Computed values

r²SCAN+rVV10 predicts that Sr5Bi2OS in P4/mmm has a mean atoms-in-molecules (AIM) charge on Sr of 1.43 e, a mean atoms-in-molecules (AIM) charge on Bi of -2.00 e, a mean atoms-in-molecules (AIM) charge on O of -1.54 e and a mean atoms-in-molecules (AIM) charge on S of -1.59 e.